DFT results

the transition state for diffusion of O into the Ni/Si-terminated NiSi(010) surface, axes b < a < c, the most weakly bound atom of an adsorbed layer of 10.4 O atoms/nm² (6 per cell), with the others left on the surface, between its most stable site on the surface and that up to 2.15 Å deep / rev-vdW-DF2 (remark: a whole plane shifted sideways, so it may depend on the slab's size) / lower of the two O vibrational frequencies perpendicular to the path (host atoms fixed) 316 1/cm / O vibrational frequency (higher of two transverse modes, frozen lattice) 679 1/cm
additional O atom in a-Ti$_{60}$Ni$_{40}$, one cell, ground-state site, nearest neighbors Ti at 2.05, 2.07, 2.08, 2.08, 2.20 and 2.22 Å / r2SCAN (remark: a learned potential made the glass) / oxygen vibrational wavenumber in the fixed host (lowest of three modes) 327 1/cm / partial-Hessian vibrational frequency (only the O atom displaced, middle of three modes) 452 1/cm / O vibrational frequency (frozen host, highest of three modes) 474 1/cm